First-principles data

| Formula | Symmetry | Case | Functional | Result |
|---|---|---|---|---|
| PZT 50/50 | R3m | chromium substituting for lead, on the 3a site with 9 O neighbours at a mean 2.77 Å | HSE | d_min(Cr–O), q = +3 1.52 Å; Cr displacement from the ideal lattice site, charge state +3 1.04 Å; d_min(Cr–O), q = +1 1.85 Å; Cr displacement from the ideal lattice site, charge state +1 0.87 Å; d_min(Cr–O), q = 0 1.99 Å; Cr displacement from the ideal lattice site, charge state 0 1.30 Å |
| Y3Al5O12 garnet | - | chromium substituting for yttrium | HSE | d_min(Cr–O), q = -1 2.19 Å; Cr displacement from the ideal lattice site, charge state -1 0.01 Å |